DFT results

compound  space group  system  theory  remark  electron effective mass m* [m₀]
MgHgI4  P21/m  sheet, 2 layers  PBE+D3(BJ)  -  0.37
CrOCl  Pmmn  ultrathin sheet, layer number N = 1  rVV10  -  1.08
Cs2PtClF5  I4mm  -  r2SCAN+SOC  -  1.85
In2AlPAs2  Cm  -  PBE  -  0.04
Li2TaNbO6  Amm2  -  PBEsol  doubtful  2.51
Sn2ZnO3  P21/m  -  optB86b-vdW+U  -  0.32
In5GaTe2Se4  Cm  sheet, 2 layers  r2SCAN+rVV10  -  0.16
WMoO4  Cm  -  PBE  doubtful  0.63